Simulation summary

With r2SCAN+rVV10, we obtain for tetrakis(dimethylamido)titanium on clean Pt(111) (coverage 0.94 per nm², intact) (remark: the program warned about an electronic state) a min. d(Ti–Pt), adsorbate Ti to surface Pt of 2.73 Å, a min. d(N–Pt), adsorbate N to surface Pt of 2.12 Å, a maximum adsorption-induced Ti–N bond length change of 0.140 Å, a maximum adsorption-induced C–N bond length change of 0.028 Å and a maximum adsorption-induced C–H bond length change of -0.013 Å. Calculations on interstitial hydrogen near the interfaces of a HfO$_2$/SiO$_2$ bilayer dielectric on Si(001) (0.5 Å into the amorphous SiO2 from interface 4, the lower (001) face of Si against SiO2, bonded to 1 O at charge +1, bonded to 1 Si at charge -1) with TASK (remark: one site in one model; shallow levels aren't counted; its depth differs with its charge) yield an equilibrium charge state at E$_F$ = E$_{VBM}$ of Si of 1 e and a q(E$_F$ = E$_C$), Si of -1 e. Calculations on an O atom (bonded to 4 In; 2.81 Å from the defect) at interstitial H (charge +1; as a hydroxyl; nearest metals Ga at 2.4 Å, In at 2.6 Å, In at 2.7 Å, In at 2.8 Å and In at 3.1 Å) in amorphous InGaO_x (In/Ga = 3/1) with HSE06 on r2SCAN geometries (remark: such values missed their lab check; a learned potential made the glass; the sign means little, as η is near 1) yield a ¹⁷O C_Q of 1.80 MHz. Calculations on a defect pair of a gallium dopant on an aluminum site and a hafnium dopant on an aluminum site (Ga$_{Al}$–Hf$_{Al}$) in wurtzite aluminum nitride (space group P6$_3$mc) (charge 0, spin 1/2, about C1 symmetry, nucleus: Hf with 5 N at 2.02 to 2.94 Å, part of the defect and with the most spin) with hybrid DFT (HSE06) (remark: hardly checked against measurements for such a metal; the orbital term is left out, and may be large; the isotropic part lacks core polarization) yield a Hf-177 isotropic HFCC of 127 MHz and a dipolar ¹⁷⁷Hf hyperfine coupling constant T (A∥ = a$_{iso}$ + 2T) of 25.3 MHz.